Simulation summary

According to PBEsol, a substitutional Cl impurity at the S site (Cl(S)) (3-fold site) in V3Ag2SbS6 (space group P31m) (1 out of 18) has a substitutional energy of 0.06 eV.
According to PBEsol, a substitutional Ga impurity at the Pb site (Ga(Pb)) in Th5Pb3 (space group P6_3/mcm) (1 out of 12) has a substitutional energy of 0.03 eV.
At the r²SCAN+rVV10 level, a substitutional Se impurity at the Zn site (Se(Zn)) (site 1 of 8) in ZnS (zinc monosulfide) (space group P3m1) (1 out of 24) (remark: doubtful: it includes the strain energy of another functional's geometry) shows a substitutional energy of 4.04 eV.
At the PET-OMat-S (machine-learned potential) level, a substitutional Ir impurity at the Pt site (Ir(Pt)) in Pt2PdSi4 (space group R-3m) (1 out of 8) shows a substitutional energy of -0.10 eV.